Task: estimate the DD-PBE0 on HSE06 geometries result for the Cl-F pair (Cl_O–Fᵢ) in m-zirconium dioxide (charge -1, spin 1/2, on the O site with 3 Zr at a mean 2.09 Å, about C1 symmetry, nucleus: Zr with 7 O at 2.05 to 2.28 Å, 5.63 Å from the atom with the most spin) (remark: hardly checked against measurements for such a metal; the orbital term is left out, and may be large; the isotropic part lacks core polarization).
Answer: axial ⁹¹Zr hyperfine coupling b (A∥ = a + 2b) 0.23 MHz